Computed values

According to HSE06, a neutral Ag vacancy in Sr3Ag2Zn2P4 in P-3m1 (33-atom cell) has a density of states N(E) averaged over approximately EF ± 0.4 eV of 0.080 states/eV per atom. According to HSE06, a film, in (110) orientation, of Zr4N (approx. thickness 11 Å, Ti instead of the outermost Zr) has a net magnetic moment μ of 0.33 Bohr magnetons per atom. According to SevenNet-0+D3(BJ) (machine-learned potential), a 2D slab of Hf3TiS4Se4 in No. 6 (1-layer-thick film) has a cleavage energy Ecl of 0.45 J/m². According to PET-MAD-S 1.6+D3(BJ) (machine-learned potential), SiGe3S8 in No. 1 has an average volume per atom of 24.1 Å^3/atom. At the SevenNet-0 (machine-learned potential) level, neutral lithium at an interstitial site in TaSn2SSe5 in No. 8 (27-atom simulation cell, with respect to the elemental phases) (remark: doubtful: it includes the strain energy of another functional's geometry) shows a defect formation energy of -1.51 eV. According to HLE17, a rhenium-on-gallium substitution in chalcopyrite silver gallium ditelluride (1 of 8 replaced) has a calculated largest energy gap near the Fermi level of 0.451 eV and a calculated E_gap (HOMO-LUMO) of 0.451 eV. Experiment gives undoped AgGaTe2 (chalcopyrite, I-42d) a band gap of 1.32 eV (298 K, direct). At the SevenNet-l3i5 (machine-learned potential) level, Sc2AlNbO7 in No. 8 shows an E_f of -3.09 eV per atom. According to r²SCAN, RbBr2Cl(010) in No. 8 (7.7 Å thick) (remark: doubtful: it includes the strain energy of another functional's geometry) has a surface energy of 0.13 J/m². At the r2SCAN+D3(BJ) level, a neutral Mo vacancy (site 4 of 4) in Mo4SSe6Te in Pm (24-atom cell) (remark: doubtful: the cell, or its vacuum, may be too small for this result) shows an avg. 1NN radial relaxation around the defect (+ outward, − inward) of 0.028 Å and a maximum host-atom displacement of 0.472 Å. At the PET-OMat-S (machine-learned potential) level, Rh2Co in No. 164 shows an E_f of 0.05 eV per atom. At the PBEsol level, VFeCo4B8 in No. 12 shows a density of states N(E) averaged over approximately EF ± 0.4 eV of 0.435 states/eV per atom, a DOS spin polarization near EF of 4.39 %, a maximum site-projected spin moment of 1.531 μ_B and a FeCo2B4–VCo2B4 mixing energy (Immm endmembers as reference) of 8.304 meV per atom. According to r2SCAN+D3(BJ), Sn substituting for Zr in ZrS3 in P21/m (1 in 8) has a ΔE_sub of 5.12 eV.